Calculated properties

crystal, space group, functional, result
Ti3VC4, Pm-3m, r²SCAN, compression modulus 277 GPa
Br6NaRb2Rh, P-3m1, r2SCAN+rVV10, atomic volume 31 Å³ per atom
Na2AuSb, Cmcm, r²SCAN, ρ 5.89 g/cm^3; energy relative to the most stable decomposition products -51 meV per atom; cohesion energy 2.58 eV atom⁻¹
F10Ni5O2Ti, P-42_1m, r2SCAN+U, highest magnetic moment on any atom 1.75 Bohr magnetons; volume magnetization μ0M 0.00 T; E(lowest non-FM order) − E(FM) -15 meV per magnetic atom
LuO8Ta2Tl, P2, HSE, calculated energy gap 4.0 eV
F15Fe4Mn, C2/c, r2SCAN+U, ρ 3.70 g/cm^3; energy relative to the most stable decomposition products 9 meV per atom
Co4Cr3Li3O10, C2, r2SCAN+U, enthalpy of formation -1.9 eV atom⁻¹
LuGaF6, Fm-3m, r2SCAN0, net magnetic moment μ 0.0 μB per atom